Relaxed structures from a DFT study of the aqueous cleavage of the Ti-O bond of Ti(OH)3-OTi(OH)3 (a cluster model of TiO2) by NH2OH (by its O); 3 further explicit waters

They can include metastable forms and fragments. Learned potentials proposed many of the starting structures.

The reactants' complex (15 H, 1 N, 11 O and 2 Ti atoms, singlet), relaxed in B3LYP-D4 in a continuum of water:
29
pbc="F F F"
O -1.686 2.097 0.788
Ti 0.058 1.706 1.345
O 0.633 2.931 2.586
O 1.178 1.783 -0.09
O 0.008 0.075 2.006
Ti 0.309 -1.727 1.518
O -0.365 -2.014 -0.012
O -0.432 -2.829 2.811
O 2.166 -1.994 1.363
O -3.082 0.192 -0.304
N -2.193 -0.418 -1.197
O -0.265 1.219 -2.373
O 2.896 -0.191 -0.609
O 1.018 -1.325 -2.331
H -1.908 2.97 0.426
H 0.521 2.802 3.542
H 1.865 1.068 -0.262
H -1.527 -1.085 -0.694
H -1.103 -3.501 2.619
H 2.695 -2.02 2.177
H -2.557 0.935 0.14
H -1.613 0.29 -1.714
H -2.754 -0.947 -1.876
H 0.246 1.574 -1.605
H -0.357 1.948 -3.005
H 2.362 -0.607 -1.327
H 2.767 -0.813 0.146
H 0.537 -1.648 -1.532
H 0.583 -0.472 -2.535

The products' complex (15 H, 1 N, 11 O and 2 Ti atoms, singlet), relaxed in B3LYP-D4 in a continuum of water:
29
pbc="F F F"
O 0.486 -1.892 -1.143
Ti 1.917 -0.753 -1.699
O 1.244 0.912 -2.308
O 2.786 -1.497 -2.903
O 3.047 -0.443 -0.204
Ti 0.077 0.651 1.833
O -0.951 0.479 3.347
O 0.413 2.496 1.906
O 1.728 0.008 1.988
O -0.744 1.059 0.08
N -0.39 2.21 -0.616
O -3.169 -1.767 0.607
O -2.016 -0.705 -1.649
O -0.581 -1.298 1.246
H 0.503 -2.829 -1.388
H 1.423 1.24 -3.201
H -1.23 2.641 -1.026
H -1.049 -0.393 3.764
H 1.264 2.816 2.246
H 2.321 -0.165 1.183
H -1.698 0.027 -1.076
H 0.052 2.871 0.055
H 0.288 1.916 -1.38
H -3.819 -1.141 0.96
H -2.934 -1.418 -0.289
H -1.215 -1.272 -1.672
H 3.975 -0.719 -0.18
H -1.558 -1.447 1.137
H -0.171 -1.586 0.38

An intermediate (15 H, 1 N, 11 O and 2 Ti atoms, singlet), relaxed in B3LYP-D4 in a continuum of water:
29
pbc="F F F"
O -1.293 -1.578 -2.232
Ti 0.182 -0.525 -2.245
O 1.141 -0.78 -3.794
O -0.393 1.207 -2.081
O 1.238 -0.884 -0.833
Ti 1.558 -0.835 0.974
O 3.415 -0.956 1.028
O 1.305 -2.506 1.73
O 1.626 0.991 1.574
O -0.433 -0.562 1.535
N -0.959 0.688 1.83
O 1.081 2.757 -0.465
O -2.237 -2.098 0.237
O -2.545 1.318 -0.375
H -1.693 -1.829 -1.352
H 0.817 -0.51 -4.668
H 0.161 1.834 -1.533
H 4 -0.212 0.821
H 0.605 -2.701 2.372
H 2.477 1.334 1.885
H -1.579 -1.567 0.759
H -0.162 1.347 1.949
H -1.499 0.648 2.705
H 0.562 3.478 -0.077
H -1.844 1.259 -1.07
H -2.104 -3.015 0.519
H 1.272 2.142 0.287
H -3.109 0.544 -0.527
H -1.589 1.01 1.047

An intermediate (15 H, 1 N, 11 O and 2 Ti atoms, singlet), relaxed in B3LYP-D4 in a continuum of water:
29
pbc="F F F"
O 0.074 1.943 2.465
Ti -0.842 1.227 1.031
O -0.58 2.55 -0.308
O -2.534 1.743 1.618
O 0.548 0.163 0.312
Ti 1.172 -0.966 -0.922
O 0.115 -2.432 -1.433
O 2.524 -0.189 -1.98
O 2.265 -1.996 0.235
O -0.081 -0.025 -2.383
N 0.274 1.304 -2.623
O -2.102 0.164 -0.602
O -1.294 -0.668 2.052
O 0.793 -2.281 2.515
H 1.042 1.888 2.505
H -0.036 1.914 -1.815
H -3.374 1.368 1.319
H -0.505 -2.324 -2.17
H 3.401 -0.067 -1.585
H 2.718 -2.796 -0.071
H 1.385 -2.209 1.721
H -0.16 1.636 -3.494
H 1.305 1.36 -2.714
H -2.362 -0.721 -0.304
H -1.476 0.013 -1.36
H -1.827 -0.602 2.859
H -0.516 -1.262 2.257
H 1.33 -1.974 3.261
H -1.256 3.241 -0.385

The products' complex (15 H, 1 N, 11 O and 2 Ti atoms, singlet), relaxed in B3LYP-D4 in a continuum of water:
29
pbc="F F F"
O -0.423 -2.414 -1.191
Ti 0.8 -1.385 -2.246
O 0.009 0.078 -3.168
O 1.361 -2.419 -3.423
O 2.344 -0.845 -1.259
Ti -0.054 0.353 1.681
O -1.829 0.927 1.844
O 0.736 2.019 1.678
O 0.19 -0.177 3.432
O -0.207 0.331 -0.35
N -0.352 1.554 -1.004
O 1.959 -0.478 1.28
O -2.936 2.319 -0.17
O -0.559 -1.681 1.268
H -0.531 -3.36 -1.365
H 0.058 0.162 -4.13
H -0.233 1.344 -2.027
H -2.233 0.943 2.726
H 1.684 2.15 1.518
H 0.018 -1.05 3.814
H -3.629 1.799 -0.604
H -1.308 1.95 -0.827
H 0.357 2.228 -0.68
H 2.166 -0.597 0.298
H 2.699 0.016 1.664
H -2.686 1.799 0.637
H 3.206 -1.218 -1.497
H -0.09 -2.342 1.799
H -0.519 -2.005 0.302

The reactants' complex (15 H, 1 N, 11 O and 2 Ti atoms, singlet), relaxed in B3LYP-D4 in a continuum of water:
29
pbc="F F F"
O -1.688 -0.076 -2.193
Ti 0.222 0.219 -2.031
O 0.852 -1.32 -1.709
O 0.438 0.746 -3.836
O -0.095 1.22 -0.407
Ti 0.504 1.4 1.24
O 0.97 -0.205 2.165
O 0.12 2.973 2.17
O -1.546 0.801 1.876
O 0.482 -3.013 0.136
N -0.3 -2.382 1.112
O -2.513 -0.987 0.129
O 2.275 1.166 -1.821
O 2.271 1.83 0.766
H -1.968 -0.662 -2.912
H 0.22 -1.571 1.563
H 1.242 0.495 -4.315
H 1.917 -0.399 2.236
H -0.8 3.18 2.395
H -1.978 0.139 1.268
H 0.633 -2.312 -0.61
H -0.518 -3.084 1.83
H -1.198 -2.015 0.71
H -2.275 -0.653 -0.793
H -3.444 -1.253 0.105
H -1.634 0.449 2.775
H 2.377 1.962 -2.365
H 2.431 1.455 -0.881
H 3.002 1.898 1.399

The reactants' complex (15 H, 1 N, 11 O and 2 Ti atoms, singlet), relaxed in B3LYP-D4 in a continuum of water:
29
pbc="F F F"
O 0.841 -1.609 -1.57
Ti 0.413 0.176 -2.083
O 1.846 1.174 -2.709
O -0.171 -0.479 -3.756
O 0.734 0.707 -0.248
Ti 0.338 1.334 1.35
O 1.452 0.174 2.343
O -1.137 2.566 0.251
O 1.122 2.943 1.867
O 0.156 -2.937 1.464
N 1.285 -2.247 0.998
O -1.907 -1.486 0.742
O -1.262 0.718 2.193
O -1.231 1.15 -1.906
H 0.681 -2.322 -2.206
H 1.176 -2.017 -0.041
H -0.747 0.024 -4.349
H 1.382 0.128 3.309
H -1.994 2.675 0.691
H 0.935 3.747 1.358
H -0.646 -2.386 1.181
H 2.092 -2.869 1.128
H 1.432 -1.361 1.555
H -2.743 -1.865 1.052
H -1.783 -0.649 1.263
H -1.134 0.284 3.051
H 2.035 1.146 -3.66
H -1.853 1.192 -2.646
H -1.312 2.089 -0.622

An intermediate (15 H, 1 N, 11 O and 2 Ti atoms, singlet), relaxed in B3LYP-D4 in a continuum of water:
29
pbc="F F F"
O -0.485 -1.969 -1.661
Ti 0.758 -0.528 -1.804
O 0.125 0.945 -2.804
O 2.146 -1.097 -2.511
O 1.21 -0.089 0.022
Ti -0.207 0.416 1.485
O -1.642 0.393 2.659
O 0.057 2.263 1.427
O 1.089 -0.06 2.698
O -1.276 0.77 -0.273
N -1.305 2.047 -0.818
O 3.526 -0.642 1.364
O -3.096 -0.955 -1.441
O -0.878 -1.628 0.992
H -0.235 -2.855 -1.963
H 0.603 1.291 -3.571
H -2.277 2.366 -0.933
H -2.014 -0.402 3.068
H 0.754 2.676 1.959
H 2.016 -0.24 2.44
H -2.621 -0.247 -0.953
H -0.799 2.69 -0.175
H -0.823 1.998 -1.748
H 4.28 -0.038 1.274
H 3.906 -1.534 1.342
H -2.34 -1.524 -1.691
H 2.101 -0.329 0.364
H -1.802 -1.822 1.212
H -0.769 -1.895 0.038

An intermediate (15 H, 1 N, 11 O and 2 Ti atoms, singlet), relaxed in B3LYP-D4 in a continuum of water:
29
pbc="F F F"
O -1.413 1.405 -2.533
Ti 0.174 0.461 -2.16
O -0.136 -1.208 -2.161
O 1.486 0.881 -3.412
O 0.748 0.969 -0.45
Ti 0.695 1.468 1.248
O 1.936 0.601 2.361
O 1.4 3.151 1.231
O -1.047 1.792 1.861
O -0.203 -0.774 1.683
N 0.789 -1.744 1.846
O -1.885 -1.5 -0.052
O -2.868 1.051 -0.131
O 1.417 -2.742 -0.599
H -2.079 1.032 -3.13
H 1.047 -2.192 0.909
H 1.953 0.201 -3.921
H 2.82 0.981 2.479
H 1.612 3.642 0.421
H -1.268 2.705 2.106
H -0.891 -1.122 0.975
H 0.48 -2.46 2.519
H 1.603 -1.214 2.225
H -1.329 -1.508 -0.871
H -2.379 -0.64 -0.11
H -2.399 1.283 -0.965
H -2.262 1.359 0.583
H 0.85 -2.213 -1.227
H 1.151 -3.665 -0.727

An intermediate (15 H, 1 N, 11 O and 2 Ti atoms, singlet), relaxed in B3LYP-D4 in a continuum of water:
29
pbc="F F F"
O 1.435 -2.23 -2.486
Ti 0.211 -1.448 -1.324
O -0.784 -2.581 -0.191
O 1.831 -1.928 0.207
O 0.496 0.263 -0.725
Ti 0.016 1.718 0.227
O -1.552 1.656 1.223
O -0.59 2.766 -1.185
O 1.425 2.769 0.827
O 0.65 0.566 2.094
N 1.99 0.061 2.04
O -0.777 -1.604 2.333
O -2.2 1.32 -2.866
O -1.062 -1.097 -2.555
H 2.27 -2.534 -2.096
H -1.688 -2.789 -0.473
H 1.737 -2.785 0.65
H -2.38 1.907 0.786
H -0.906 3.672 -1.041
H 1.866 3.365 0.201
H 0.063 -0.254 2.189
H 2.533 0.849 1.668
H 2.288 -0.052 3.015
H -1.693 -1.396 2.574
H -0.827 -1.995 1.42
H -3.1 1.359 -2.507
H -1.659 1.89 -2.264
H -1.534 -0.227 -2.679
H 1.943 -1.241 0.939
